First-principles data

SnZrHf2Se8, nanosheet by r2SCAN → heat of formation -1.2 eV/atom